Computed values

FrMn₂P₆O₁₈ (C2/m)
functional: r2SCAN+U
mean Bader basin volume V_Bader of Fr: 45.1 Å³
mean Bader basin volume V_Bader of Mn: 8.7 Å³
mean Bader basin volume V_Bader of P: 2.9 Å³
mean Bader basin volume V_Bader of O: 16.6 Å³

YCoNiP2 (I-4m2)
functional: r2SCAN meta-GGA
mean Bader basin volume V_Bader of Y: 13.7 Å³
mean Bader basin volume V_Bader of Co: 11.4 Å³
mean Bader basin volume V_Bader of Ni: 11.4 Å³
mean Bader basin volume V_Bader of P: 16.4 Å³

Sn₆SiO₈ (P6₃mc)
functional: r2SCAN meta-GGA
mean Bader basin volume V_Bader of Sn: 24.3 Å³
mean Bader basin volume V_Bader of Si: 2.9 Å³
mean Bader basin volume V_Bader of O: 15.1 Å³

CsNaSn2I6 (R3)
functional: r2SCAN+rVV10
mean Bader basin volume V_Bader of Cs: 42.7 Å³
mean Bader basin volume V_Bader of Na: 11.2 Å³
mean Bader basin volume V_Bader of Sn: 25.3 Å³
mean Bader basin volume V_Bader of I: 54.5 Å³

MgHg₂Te₃ (Cc)
functional: r2SCAN+rVV10
mean Bader basin volume V_Bader of Mg: 7.7 Å³
mean Bader basin volume V_Bader of Hg: 29.8 Å³
mean Bader basin volume V_Bader of Te: 46.1 Å³

Y3Cu2Au4 (C2/m)
functional: r2SCAN meta-GGA
mean Bader basin volume V_Bader of Y: 15.3 Å³
mean Bader basin volume V_Bader of Cu: 16.7 Å³
mean Bader basin volume V_Bader of Au: 26.3 Å³

GdCu₆ (Pnma)
functional: r2SCAN meta-GGA
mean Bader basin volume V_Bader of Gd: 16.4 Å³
mean Bader basin volume V_Bader of Cu: 13.7 Å³

SrCu4S3 (Cmcm)
functional: r2SCAN meta-GGA
mean Bader basin volume V_Bader of Sr: 18.6 Å³
mean Bader basin volume V_Bader of Cu: 12.2 Å³
mean Bader basin volume V_Bader of S: 23.1 Å³

Cs₂La₂US₆ (C2/m)
functional: r2SCAN+rVV10
mean Bader basin volume V_Bader of Cs: 38.8 Å³
mean Bader basin volume V_Bader of La: 21.6 Å³
mean Bader basin volume V_Bader of U: 20.0 Å³
mean Bader basin volume V_Bader of S: 35.0 Å³

ZrHSeCl (R3m)
functional: r2SCAN+rVV10
mean Bader basin volume V_Bader of Zr: 12.1 Å³
mean Bader basin volume V_Bader of H: 5.5 Å³
mean Bader basin volume V_Bader of Se: 28.9 Å³
mean Bader basin volume V_Bader of Cl: 25.6 Å³

Co2CrIn (Fm-3m)
functional: r2SCAN meta-GGA
mean Bader basin volume V_Bader of Co: 13.7 Å³
mean Bader basin volume V_Bader of Cr: 11.5 Å³
mean Bader basin volume V_Bader of In: 15.7 Å³

Mg8RuPd2 (Immm)
functional: r2SCAN meta-GGA
mean Bader basin volume V_Bader of Mg: 7.1 Å³
mean Bader basin volume V_Bader of Ru: 54.4 Å³
mean Bader basin volume V_Bader of Pd: 43.9 Å³

Th₃Ni₃Sn₄ (I4̄3d)
functional: r2SCAN meta-GGA
mean Bader basin volume V_Bader of Th: 23.4 Å³
mean Bader basin volume V_Bader of Ni: 16.8 Å³
mean Bader basin volume V_Bader of Sn: 26.1 Å³

PdInSn (Fmmm)
functional: r2SCAN meta-GGA
mean Bader basin volume V_Bader of Pd: 19.1 Å³
mean Bader basin volume V_Bader of In: 20.6 Å³
mean Bader basin volume V_Bader of Sn: 22.0 Å³

TiPt₅ (Cmmm)
functional: r2SCAN meta-GGA
mean Bader basin volume V_Bader of Ti: 8.6 Å³
mean Bader basin volume V_Bader of Pt: 16.5 Å³

MnCu5Ga2 (P4/mmm)
functional: r2SCAN meta-GGA
mean Bader basin volume V_Bader of Mn: 11.4 Å³
mean Bader basin volume V_Bader of Cu: 12.5 Å³
mean Bader basin volume V_Bader of Ga: 13.5 Å³

C₁₆H₁₅BrN₂O₂ (Cc)
functional: r2SCAN+rVV10
mean Bader basin volume V_Bader of C: 9.0 Å³
mean Bader basin volume V_Bader of H: 6.2 Å³
mean Bader basin volume V_Bader of O: 17.5 Å³
mean Bader basin volume V_Bader of N: 13.5 Å³
mean Bader basin volume V_Bader of Br: 35.6 Å³

CaMgNiF6 (P-31c)
functional: r2SCAN+U
mean Bader basin volume V_Bader of Ca: 12.0 Å³
mean Bader basin volume V_Bader of Mg: 4.4 Å³
mean Bader basin volume V_Bader of Ni: 8.7 Å³
mean Bader basin volume V_Bader of F: 14.7 Å³

Ba₂PtZn₆ (P3̄m1)
functional: r2SCAN meta-GGA
mean Bader basin volume V_Bader of Ba: 26.9 Å³
mean Bader basin volume V_Bader of Pt: 27.6 Å³
mean Bader basin volume V_Bader of Zn: 20.4 Å³

PaS₂I (Pmmn)
functional: r2SCAN+rVV10
mean Bader basin volume V_Bader of Pa: 18.9 Å³
mean Bader basin volume V_Bader of S: 27.5 Å³
mean Bader basin volume V_Bader of I: 44.3 Å³

Ca₇H₁₂I₂ (P6̄)
functional: r2SCAN meta-GGA
mean Bader basin volume V_Bader of Ca: 13.6 Å³
mean Bader basin volume V_Bader of H: 11.6 Å³
mean Bader basin volume V_Bader of I: 36.5 Å³

Rb₃Tl₂PaSe₆ (C2/m)
functional: r2SCAN+rVV10
mean Bader basin volume V_Bader of Rb: 28.7 Å³
mean Bader basin volume V_Bader of Tl: 26.3 Å³
mean Bader basin volume V_Bader of Pa: 20.4 Å³
mean Bader basin volume V_Bader of Se: 36.9 Å³

Sn2SbO6 (P42/mnm)
functional: r2SCAN meta-GGA
mean Bader basin volume V_Bader of Sn: 10.5 Å³
mean Bader basin volume V_Bader of Sb: 11.5 Å³
mean Bader basin volume V_Bader of O: 13.5 Å³

Mg₂Hf₃Zn₂ (Cmmm)
functional: r2SCAN meta-GGA
mean Bader basin volume V_Bader of Mg: 12.8 Å³
mean Bader basin volume V_Bader of Hf: 20.1 Å³
mean Bader basin volume V_Bader of Zn: 27.6 Å³

PbPaUS₆ (P3̄1c)
functional: r2SCAN+rVV10
mean Bader basin volume V_Bader of Pb: 25.3 Å³
mean Bader basin volume V_Bader of Pa: 18.8 Å³
mean Bader basin volume V_Bader of U: 18.4 Å³
mean Bader basin volume V_Bader of S: 30.6 Å³

LiBaNpF₈ (P1)
functional: r2SCAN+U
mean Bader basin volume V_Bader of Li: 2.9 Å³
mean Bader basin volume V_Bader of Ba: 24.8 Å³
mean Bader basin volume V_Bader of Np: 13.7 Å³
mean Bader basin volume V_Bader of F: 15.2 Å³

RuCuZn3 (Cmcm)
functional: r2SCAN meta-GGA
mean Bader basin volume V_Bader of Ru: 17.0 Å³
mean Bader basin volume V_Bader of Cu: 12.3 Å³
mean Bader basin volume V_Bader of Zn: 12.1 Å³

Sc₂Ni₅B₄ (C2)
functional: r2SCAN meta-GGA
mean Bader basin volume V_Bader of Sc: 10.1 Å³
mean Bader basin volume V_Bader of Ni: 11.8 Å³
mean Bader basin volume V_Bader of B: 8.8 Å³

Sr₂Mg₁₆Zn (R3m)
functional: r2SCAN meta-GGA
mean Bader basin volume V_Bader of Sr: 23.5 Å³
mean Bader basin volume V_Bader of Mg: 17.6 Å³
mean Bader basin volume V_Bader of Zn: 37.0 Å³

Mg₂Co₅GaB₂ (P4/mbm)
functional: r2SCAN meta-GGA
mean Bader basin volume V_Bader of Mg: 4.9 Å³
mean Bader basin volume V_Bader of Co: 13.3 Å³
mean Bader basin volume V_Bader of Ga: 12.8 Å³
mean Bader basin volume V_Bader of B: 8.2 Å³

Ca₅Ti₂N₆ (P1̄)
functional: r2SCAN meta-GGA
mean Bader basin volume V_Bader of Ca: 13.1 Å³
mean Bader basin volume V_Bader of Ti: 8.9 Å³
mean Bader basin volume V_Bader of N: 18.6 Å³

FrPa2F11 (Ibam)
functional: r2SCAN meta-GGA
mean Bader basin volume V_Bader of Fr: 40.8 Å³
mean Bader basin volume V_Bader of Pa: 15.4 Å³
mean Bader basin volume V_Bader of F: 16.9 Å³